Simulation summary

A Fᵢ[0] center in Zn₅SSe₃Te [Cm, No. 8] (relative to the pure elements, supercell of 30 atoms) was studied in HSE06 (remark: doubtful: it includes the strain energy of another functional's geometry), where its E_f equals -1.7 eV. Experiment gives undoped SnO2 (P42/mnm) a band gap of 3.6 eV (0 K). Within PBEsol, Ti substituting for Sn in rutile SnO2 [P42/mnm] (1 in 8) is found to have a calculated largest spacing between adjacent energy levels near the Fermi level of 1.510 eV and a calculated energy gap between occupied and unoccupied states of 1.510 eV. The (110) surface of KCuH2 [C2/m] (16.6 Å film) was studied in PBEsol+D3(BJ), where its calculated direct gap Eg,dir equals 1.743 eV. The (110) surface of La6Co2N [C2/m] (3.7 Å film) was studied in HSE06 (remark: doubtful: it includes the strain energy of another functional's geometry), where its surface energy equals 0.7 J/m².